First-principles data

1. otherwise uncovered germanium (001) surface with 2×1 periodicity, reaction SiCl2* → SiCl* + Cl* (decomposition of an adsorbed fragment; the group's Cl moves to a surface Ge atom that is bonded to its site) bridging neighbouring atoms of two dimers in one row (Ge and Ge), surface supercell of 2.56 nm²: r²SCAN+rVV10 Cl-Ge distance at the transition state (a bond that the reaction forms) 2.33 Å, Si-Cl distance at the transition state (a bond that the reaction breaks) 2.84 Å, lower bound on the transition state's imaginary frequency 102 cm-1